Crystal & Symmetry & Theory & DOS within ~0.2 eV of E_F [states/eV per atom] & Mean carrier speed at the Fermi energy [10⁵ m/s] \\
\hline
Ta₂W & Fmmm & PBEsol & 0.912 & 5.686 \\